First-principles data

## Sn<sub>2</sub>ZnSb<sub>2</sub> (P3m1, No. 156)
HSE06 results
density of states within about 0.2 eV of the Fermi level: 0.387 states/eV per atom

## CSi<sub>5</sub> (R32, No. 155)
PET-OMat-S (machine-learned potential) results
elastic constant C44: 50.53 GPa
Poisson's ratio (Hill average): 0.245
Vickers hardness (empirical estimate): 9.628 GPa
longitudinal speed of sound in a polycrystal: 8.558 km/s
transverse speed of sound in a polycrystal: 4.975 km/s
elastic Debye temperature: 647.1 K